Simulation summary

- Ba2LuBiO6 in Fm-3m: r2SCAN E − E(R-3) 4.02 meV/atom